Simulation summary

Task: estimate the harmonic transition-state theory on RPBE//rev-vdW-DF2 result for the reaction MoI2* → MoI* + I* on Mo(110) precovered with 10.7 N per nm² (1.12 nm² cell) (remark: the surface itself rearranges; the layer has a lower arrangement that the search missed; the barrier may be too high, as the path starts above the reactants' lowest state; the layer rearranges into a higher form than its reference, and a lower one may exist).
Answer: base-10 logarithm of the forward reaction rate constant in s⁻¹ at 200 °C -11.0, base-10 logarithm of the forward reaction rate constant in s⁻¹ at 300 °C -6.9 and base-10 logarithm of the forward reaction rate constant in s⁻¹ at 400 °C -4.1

Task: estimate the harmonic transition-state theory on RPBE//rev-vdW-DF2 result for the reaction CCHCHCCHC* → CCHCHC* + CHC* on Rh(111) precovered with 3.0 I per nm² (1.01 nm² cell).
Answer: base-10 logarithm of the forward reaction rate constant in s⁻¹ at 200 °C -5.3, base-10 logarithm of the forward reaction rate constant in s⁻¹ at 300 °C -2.0, base-10 logarithm of the forward reaction rate constant in s⁻¹ at 400 °C 0.3 and log10 of the backward rate constant in site⁻¹ s⁻¹ at 300 °C and unit coverages -0.5

Task: estimate the harmonic transition-state theory on r2SCAN+rVV10//rev-vdW-DF2 result for CH₃N(CH)CH* dissociation into CH₃NCH* and CH* on Ir(111) (remark: the same calculation in rev-vdW-DF2 missed its lab check on barriers).
Answer: base-10 logarithm of the forward reaction rate constant in s⁻¹ at 200 °C 4.1, base-10 logarithm of the forward reaction rate constant in s⁻¹ at 300 °C 5.6, base-10 logarithm of the forward reaction rate constant in s⁻¹ at 400 °C 6.7 and log10 of the backward rate constant in site⁻¹ s⁻¹ at 300 °C and unit coverages -1.3

Task: estimate the harmonic transition-state theory on rev-vdW-DF2 result for the reaction CCCCHO* → CCCCO* + H* on Ru(10-11) (remark: this method missed its lab check on barriers).
Answer: base-10 logarithm of the forward reaction rate constant in s⁻¹ at 200 °C 6.3, base-10 logarithm of the forward reaction rate constant in s⁻¹ at 300 °C 7.5, base-10 logarithm of the forward reaction rate constant in s⁻¹ at 400 °C 8.4 and log10 of the backward rate constant in site⁻¹ s⁻¹ at 300 °C and unit coverages 6.9

Task: estimate the harmonic transition-state theory on r2SCAN+rVV10//rev-vdW-DF2 result for the reaction of adsorbed NH₃ with adsorbed I to form adsorbed NH₂ and HI on the Si-terminated (210) surface of TiSi (lattice constants b < c < a) (remark: the same calculation in rev-vdW-DF2 missed its lab check on barriers; a lower minimum lies just before the saddle).
Answer: common logarithm of the rate constant of the forward reaction in s⁻¹ per site, at 200 °C and unit coverages -4.8, common logarithm of the rate constant of the forward reaction in s⁻¹ per site, at 300 °C and unit coverages -1.7 and common logarithm of the rate constant of the forward reaction in s⁻¹ per site, at 400 °C and unit coverages 0.5